First-principles data

formula, symmetry, system, theory, remark, result
hexagonal BaCaAs2, "P-6m2, no. 187", "As-site Ge (Ge_{As}), 1 in every 16 substituted", PBEsol+D3, doubtful: it includes the strain energy of another functional's geometry, substitution energy E_sub 1.49 eV
monoclinic Lu2Si2O7, "C2/m, no. 12", "Si-site Rh (Rh_{Si}), x_Rh = 16.7%", HSE, -, lattice constant a 6.698 Å; b-axis lattice constant 8.901 Å; c lattice constant 4.869 Å; average distance from the dopant site to its 4 nearest neighbors 1.880 Å; volume change per atom 2.437 %